Simulation summary

MACE-MPA-0 (machine-learned potential) gives the point defect Pd_Ni (next to 12 Ni) in Fe3Ni13 in P-6m2 (1 of 39 replaced) a substitutional energy of 0.22 eV. GGA-PBEsol predicts that PdAgSn4 in P4/mmm has a DOS near EF (about ±0.2 eV) of 0.402 states/eV per atom. r2SCAN meta-GGA gives the point defect V_Y^{0} (site 1 of 2) in CaY3Si8 in P-4m2 (supercell size: 24 atoms) an average outward displacement of the defect's nearest neighbors of -0.033 angstrom and a maximum atomic displacement in the host lattice of 0.120 angstrom. HSE06 hybrid DFT gives GdBi in Fm-3m a net spin moment of 3.50 μB/atom. r2SCAN meta-GGA predicts that the point defect Pt_Cu in stannite-type Cu2HgGeS4 (10% Pt doping) (remark: doubtful: the cells may differ in a second way, such as a distortion that only some of them made, so their differences needn't come from the stated change) has a ⟨dNN⟩ (dopant site, 4-fold coordination) of 2.471 angstrom. rSCAN predicts that CaFe3O4 in Pm-3m (remark: doubtful: it includes the strain energy of another functional's geometry) has a heat of formation of -1.65 eV atom⁻¹. HSE12 gives the point defect In_Mg in Mg2TiSn in P4/mmm (1 of 16 replaced) a DOS near EF (about ±0.4 eV) of 0.370 states/eV per atom. GGA-PBEsol gives Ni substituting for Pt (8-fold site) in Pt2AuZn7 in P3m1 (1 in 6) a substitutional energy of 1.22 eV. AM05 predicts that the point defect P_Hg^{0} in Sr2HgPBi in P2_1/m (pure-element reservoirs, 30-atom supercell) (remark: doubtful: it includes the strain energy of another functional's geometry) has a defect formation energy of 0.82 eV. HSE06 hybrid DFT gives the point defect V_Zr^{0} (15-fold site) in Zr3InN in Cmcm (pure-element reservoirs, 30-atom supercell) (remark: doubtful: it includes the strain energy of another functional's geometry) a defect formation energy of 3.55 eV. BEEF-vdW predicts that the (001) AgS2 surface in Pa-3 (12.2 Å thick) has a vacuum work function of 5.46 eV. AM05 predicts that the point defect Ta_Hf in TlCuHfS3 in Cmcm (1 of 6 replaced) (remark: doubtful: it includes the strain energy of another functional's geometry) has a substitutional energy of 2.42 eV. HSE06 hybrid DFT predicts that the (11-20) KScS2 surface in R-3m (3.8 Å thick) has a specific surface energy of 0.38 J/m2. r2SCAN meta-GGA gives Sr2TiCrO6 in Fm-3m a lattice parameter a of 7.718 angstrom. r2SCAN meta-GGA predicts that the (100) MgAg2Cu surface in I4/mmm (10.0 Å thick) has a specific surface energy of 1.10 J/m2. HSE06 hybrid DFT gives the (010) La3RuSn surface in P2_1/m (10.9 Å thick) a theoretical VBM–CBM gap of 0.00 eV. mBEEF predicts that the point defect S_P in AgIn3P2Te2 in P-4m2 (1 of 8 replaced) has a substitutional energy of 0.16 eV. r2SCAN meta-GGA gives SrZn4Si3 in P4/mmm a DOS near EF (about ±0.4 eV) of 0.200 states/eV per atom. GGA-PBEsol gives the point defect V_Ti^{0} (site 2 of 3) in Ti3Mo2Al2C3 in R3m (supercell size: 40 atoms) a DOS near EF (about ±0.4 eV) of 0.464 states/eV per atom. MACE-MPA-0 (machine-learned potential) predicts that the (100) Ti4MoC4 surface in I4/m (6.8 Å thick) has a specific surface energy of 2.56 J/m2. r2SCAN meta-GGA gives the point defect Ag_Mg in Mg2Rh in I4/mcm (1 of 16 replaced) a DOS near EF (about ±0.4 eV) of 0.417 states/eV per atom. r2SCAN meta-GGA gives the point defect Br_S (next to 1 Pb, 3 Rb and 2 Th) in Rb2ThPbS4 in P2/m (12.5% Br doping) a total spin magnetic moment of the cell of 1 μB and a highest spin moment of any atom of 0.202 μB. MVS gives a neutral Al vacancy (4-fold site) in Ba2In5Al3 in P-4m2 (30-atom cell) a DOS near EF (about ±0.4 eV) of 0.252 states/eV per atom. r2SCAN+SOC predicts that a neutral S vacancy in LaYPS in R3m (52-atom cell) has a DOS near EF (about ±0.4 eV) of 0.346 states/eV per atom. OFR2 gives the point defect v_C^{0} (next to 5 Ti and 1 V) in Ti5VC3N3 in Pm (pure-element reservoirs, 24-atom supercell) (remark: doubtful: it includes the strain energy of another functional's geometry) a defect formation energy of 1.21 eV. r2SCAN+SOC predicts that the (110) surface of Rh8Pt in I4/mmm (11.4 Å film) (remark: doubtful: it includes the strain energy of another functional's geometry) has a specific surface energy of 2.68 J/m2. HSE06 hybrid DFT gives the (11-20) surface of Hf4Sb2AsP in P-3m1 (5.7 Å film) (remark: doubtful: it includes the strain energy of another functional's geometry) a specific surface energy of 1.53 J/m2. MS2 gives the point defect Fe_Si (6-fold site) in Pt2Si3 in P6_3/mmc (16.7% Fe doping) a DOS near EF (about ±0.4 eV) of 0.370 states/eV per atom, a spin polarization around the Fermi energy of 0.65 %, a total spin magnetic moment of the cell of 2.994 μB and a highest spin moment of any atom of 3.043 μB. PBEsol+SOC predicts that the point defect Sc_Y in Y2Cu6Al in P-3m1 (1 of 6 replaced) has a DOS near EF (about ±0.4 eV) of 0.517 states/eV per atom. GGA-PBEsol gives the (11-20) Mg4Pt2InAl surface in P-6m2 (4.5 Å thick) a specific surface energy of 1.05 J/m2. GGA-PBEsol gives Co3PtNi3 in P63/m a DOS near EF (about ±0.4 eV) of 1.135 states/eV per atom, a spin polarization around the Fermi energy of -67.19 % and a highest spin moment of any atom of 1.773 μB. SCAN+rVV10 gives the point defect O_i^{0} in Ti4NiAgAl6 in Imm2 (supercell size: 24 atoms) a DOS near EF (about ±0.4 eV) of 0.545 states/eV per atom.